* Ti2Hf2MoC5 (R-3m, No. 166), Sc-for-Hf substitution (Sc_Hf), 1 in 8: r2SCAN electronic DOS in a window of about ±0.4 eV centered on the Fermi energy 0.212 states/eV per atom